First-principles data

In the lab, CuCr2Se3Cl (spinel, Fd-3m) shows a saturation moment per atom of 0.629 μB. r2SCAN predicts that rhombohedral CuCr2Se3Cl (R-3m) has a site magnetic moment (max.) of 2.93 Bohr magnetons, a magnetic polarization J of 0.48 T and an E(lowest non-FM order) − E(FM) of 13 meV per magnetic atom.
PBE gives Cd5I8Br2 (I-4) a mass per unit volume of 2.92 g/cm³, an energy relative to competing phases of 4 meV per atom and a cohesive energy of 1.80 eV atom⁻¹.